DFT results

Calculations on tetragonal Cr₂Ni₉Al intermetallic (P4/mmm) with DFT-r2SCAN yield an interband ε2 (3 eV) of 16 and an interband ε2 (5 eV) of 6.1. Calculations on monoclinic hafnium indium nitride (Hf₄InN) (P2/m) with DFT-r2SCAN yield an interband ε2 (3 eV) of 13 and an interband ε2 (5 eV) of 8.0. With DFT-r2SCAN, we obtain for tetragonal Zr₄PdAg intermetallic (P4/mmm) an interband ε2 (0.5 eV) of 41, an interband ε2 (0.75 eV) of 52, an interband ε2 (1 eV) of 42, an interband ε2 (1.25 eV) of 30, an interband ε2 (1.5 eV) of 32 and an interband ε2 (2 eV) of 29. With DFT-r2SCAN, we obtain for hexagonal yttrium nickel tin germanide (Y₃NiSn₃Ge₂) (P6̄2m) an interband ε2 (0.5 eV) of 96, an interband ε2 (0.75 eV) of 39, an interband ε2 (1 eV) of 32, an interband ε2 (1.25 eV) of 22, an interband ε2 (1.5 eV) of 25 and an interband ε2 (2 eV) of 21. Calculations on tetragonal SrAu₅Ga intermetallic (I4̄m2) with DFT-r2SCAN yield an interband ε2 (0.5 eV) of 71, an interband ε2 (0.75 eV) of 71, an interband ε2 (1 eV) of 43, an interband ε2 (1.25 eV) of 31, an interband ε2 (1.5 eV) of 24 and an interband ε2 (2 eV) of 21. With DFT-r2SCAN, we obtain for orthorhombic BaLaPd₁₀ intermetallic (Pmmm) an interband ε2 (3 eV) of 12 and an interband ε2 (5 eV) of 6.3. With DFT-r2SCAN, we obtain for monoclinic Ag₈Au₂Ga intermetallic (C2/m) an interband ε2 (0.5 eV) of 113, an interband ε2 (0.75 eV) of 56, an interband ε2 (1 eV) of 28, an interband ε2 (1.25 eV) of 14, an interband ε2 (1.5 eV) of 8.1 and an interband ε2 (2 eV) of 4.0. With DFT-r2SCAN, we obtain for cubic NiCu₃ intermetallic (Fm3̄m) an interband ε2 (3 eV) of 8.4 and an interband ε2 (5 eV) of 5.3. With DFT-r2SCAN, we obtain for orthorhombic La₇Co₂Ga₂ intermetallic (Cmmm) an interband ε2 (3 eV) of 13 and an interband ε2 (5 eV) of 6.3. Calculations on trigonal PaRu₃Ga₂ intermetallic (P3̄m1) with DFT-r2SCAN yield an interband ε2 (0.5 eV) of 21, an interband ε2 (0.75 eV) of 17, an interband ε2 (1 eV) of 22, an interband ε2 (1.25 eV) of 28, an interband ε2 (1.5 eV) of 28 and an interband ε2 (2 eV) of 22. Calculations on Mg8Ir2Pd (Immm) with DFT-r2SCAN yield an interband ε2 (0.5 eV) of 57, an interband ε2 (0.75 eV) of 48, an interband ε2 (1 eV) of 40, an interband ε2 (1.25 eV) of 26, an interband ε2 (1.5 eV) of 19 and an interband ε2 (2 eV) of 15. With r2SCAN+rVV10, we obtain for orthorhombic yttrium bismuth phosphide (Y₄Bi₃P) (Cmmm) an interband ε2 (3 eV) of 14 and an interband ε2 (5 eV) of 9.8. With DFT-r2SCAN, we obtain for tetragonal lanthanum palladium antimonide (La₂Pd₂Sb) (P4/mbm) an interband ε2 (0.5 eV) of 41, an interband ε2 (0.75 eV) of 25, an interband ε2 (1 eV) of 22, an interband ε2 (1.25 eV) of 28, an interband ε2 (1.5 eV) of 24 and an interband ε2 (2 eV) of 16. With DFT-r2SCAN, we obtain for trigonal Ag₂La₂GeSi (P3m1) an interband ε2 (0.5 eV) of 3.3, an interband ε2 (0.75 eV) of 4.7, an interband ε2 (1 eV) of 16, an interband ε2 (1.25 eV) of 36, an interband ε2 (1.5 eV) of 35 and an interband ε2 (2 eV) of 17. Calculations on SnSb2Te4 (Cmcm) with r2SCAN+rVV10 yield an interband ε2 (3 eV) of 16 and an interband ε2 (5 eV) of 3.8. With DFT-r2SCAN, we obtain for orthorhombic iron aluminum silicide (Fe₃Al₂Si₄) (Cmcm) an interband ε2 (3 eV) of 14 and an interband ε2 (5 eV) of 21. Calculations on A15 Nb3Os (Pm-3n) with DFT-r2SCAN yield an interband ε2 (3 eV) of 20 and an interband ε2 (5 eV) of 15. With DFT-r2SCAN, we obtain for orthorhombic palladium arsenide (PdAs₂) (Pnnm) an interband ε2 (3 eV) of 21 and an interband ε2 (5 eV) of 7.1. Calculations on cubic MgHfRhZn intermetallic (F4̄3m) with DFT-r2SCAN yield an interband ε2 (3 eV) of 13 and an interband ε2 (5 eV) of 13. With DFT-r2SCAN, we obtain for Ag4SF4 (C2/m) an interband ε2 (0.5 eV) of 19, an interband ε2 (0.75 eV) of 5.8, an interband ε2 (1 eV) of 10, an interband ε2 (1.25 eV) of 7.1, an interband ε2 (1.5 eV) of 6.6 and an interband ε2 (2 eV) of 2.1. Calculations on orthorhombic yttrium scandium antimonide (Y₃ScSb₂) (Immm) with r2SCAN+rVV10 yield an interband ε2 (3 eV) of 13 and an interband ε2 (5 eV) of 9.7. Calculations on orthorhombic barium iridium oxide (Ba₂IrO₃) (Immm) with DFT-r2SCAN yield an interband ε2 (0.5 eV) of 0.33, an interband ε2 (0.75 eV) of 0.08, an interband ε2 (1 eV) of 0.28, an interband ε2 (1.25 eV) of 0.54, an interband ε2 (1.5 eV) of 0.67 and an interband ε2 (2 eV) of 1.5. Calculations on monoclinic magnesium scandium tantalum nitride (MgSc₂Ta₃N₆) (C2/m) with DFT-r2SCAN yield an interband ε2 (3 eV) of 4.7 and an interband ε2 (5 eV) of 3.6. Calculations on cubic Nb₂MoMn intermetallic (Fm3̄m) with DFT-r2SCAN yield an interband ε2 (3 eV) of 25 and an interband ε2 (5 eV) of 16. With DFT-r2SCAN, we obtain for Ca3PtIn3Sn2 (P-62m) an interband ε2 (3 eV) of 13 and an interband ε2 (5 eV) of 5.9. With DFT-r2SCAN, we obtain for cubic strontium ruthenium oxide (Sr₂Ru₂O₇) (Fd3̄m) an interband ε2 (0.5 eV) of 3.5, an interband ε2 (0.75 eV) of 2.0, an interband ε2 (1 eV) of 3.4, an interband ε2 (1.25 eV) of 6.5, an interband ε2 (1.5 eV) of 9.8 and an interband ε2 (2 eV) of 10. With DFT-r2SCAN, we obtain for orthorhombic Rh₂PtSn₂ intermetallic (Cmc2₁) an interband ε2 (3 eV) of 13 and an interband ε2 (5 eV) of 9.9. Calculations on hexagonal Ni₆BAs₂ (P6̄2m) with DFT-r2SCAN yield an interband ε2 (0.5 eV) of 22, an interband ε2 (0.75 eV) of 33, an interband ε2 (1 eV) of 40, an interband ε2 (1.25 eV) of 36, an interband ε2 (1.5 eV) of 31 and an interband ε2 (2 eV) of 29. Calculations on Ni6SbAs (P4/mmm) with DFT-r2SCAN yield an interband ε2 (0.5 eV) of 32, an interband ε2 (0.75 eV) of 23, an interband ε2 (1 eV) of 30, an interband ε2 (1.25 eV) of 48, an interband ε2 (1.5 eV) of 49 and an interband ε2 (2 eV) of 21. With DFT-r2SCAN, we obtain for orthorhombic LaRhBi intermetallic (Pnma) an interband ε2 (3 eV) of 14 and an interband ε2 (5 eV) of 9.3. With r2SCAN+rVV10, we obtain for La4SI5 (C2/m) an interband ε2 (3 eV) of 2.2 and an interband ε2 (5 eV) of 4.4. With r2SCAN+rVV10, we obtain for monoclinic GaY₄Te₂Se (P2/m) an interband ε2 (0.5 eV) of 9.6, an interband ε2 (0.75 eV) of 13, an interband ε2 (1 eV) of 17, an interband ε2 (1.25 eV) of 13, an interband ε2 (1.5 eV) of 11 and an interband ε2 (2 eV) of 7.5.